1. Nb5Hf (Cmmm, #65): PET-OMat-S (machine-learned potential) lowest zone-centre optic mode frequency (negative when imaginary) 93.85 1/cm
2. In2ScYN4 (R-3m, #166): SCAN+rVV10 (remark: doubtful) me* 0.22 m_e
3. KGeP (R3m, #160): DFT-PBEsol (remark: doubtful) ε∞ (isotropic average) 9.390, polarization-averaged long-wavelength refractive index 3.064
4. Pb5Sn3O12 (P1, #1), (001) in-plane biaxial strain of +1%: DFT-r2SCAN (remark: doubtful) static εr 24.6
5. GaAl3BP5 (R3m), on the lattice of GaAl3BAs5: DFT-PBEsol (remark: without LO-TO splitting) maximum zone-center phonon frequency (no LO-TO splitting) 659 1/cm
6. aluminum monophosphide (AlP) (P42/mnm, #136): DFT-PBEsol ε∞ (isotropic average) 8.055, polarization-averaged long-wavelength refractive index 2.838, refractive index difference ne − no -0.050; vs observed: AlP (F-43m): electronic permittivity = 7.54; AlP (zincblende, F-43m): refractive index = 3 (300 K)
7. Al2Ti3 (R-3m, #166): DFT (LDA) mean density of states in a window of roughly ±0.2 eV centred on EF 1.035 states/eV per atom, highest spin moment of any atom 0.000 μB
8. Ru2La2GeSi (P4mm, #99), at 4 gigapascals: DFT-PBEsol lattice constant a 4.206 Å, lattice constant c 6.829 Å, volumetric mass density 7.980 g/cc, ⟨dNN⟩ 2.629 Å
9. Zn3CdSeTe3 (Amm2, #38): PBEsol+D3(BJ) ΔEf -0.36 eV atom⁻¹
10. SnIrSe (P21/c, #14): DFT-PBEsol cell volume per atom 20.0 A^3/atom
11. scandium(III) oxide (Sc2O3) (C2/m, #12), at the lattice parameters of Ga2O3: DD-RSH-CAM (remark: doubtful: a control may not isolate what it is meant to, or may not be quite as described) calculated band gap 6.24 eV; vs observed: unstrained Sc2O3 (cubic, Ia-3): band gap = 6.0 eV
12. MgPt2CaSr (Imm2, #44), at the lattice parameters of SrCaPt2Ga: DFT-r2SCAN lowest zone-centre optic mode frequency (negative when imaginary) 80.06 1/cm
13. Ta2AuGa (Cmm2): TM ΔEf -0.12 eV atom⁻¹
14. ZnPbBaO2Br2 (Cm, #8): DFT-r2SCAN harmonic average of the effective mass of holes over crystal directions 1.642 m_e
15. Sc2Sr3O6 (I4/mmm, #139), under biaxial strain of +2.4% in the (001) plane, other dimensions fixed: DFT-PBEsol (remark: without LO-TO splitting) maximum zone-center phonon frequency (no LO-TO splitting) 672 1/cm
16. InGa3PBi3 (Amm2): TASK mean density of states in a window of roughly ±0.2 eV centred on EF 0.113 states/eV per atom